First-principles data

crystal  system  functional  remark  result
CH3NC(CH3)NC adsorbed on Ru(0001)  -  RPBE//rev-vdW-DF2  the same calculation in rev-vdW-DF2 missed its lab check  energy of formation from CH4(g), NH3(g) and H2(g) 5.64 eV
wurtzite GaN with 25% Ca and 25% Hf on the cation sublattice  stress-free, one quasi-random Ga24Ca12Hf12N48 cell, lowest unconstrained path found for polarization reversal in 48 formula units  r2SCAN+rVV10  -  V‡ per cation site 27.05 Å3; lattice parameter ratio c/a of the transition-state structure 1.442; computed bandgap (at the transition state) 1.65 eV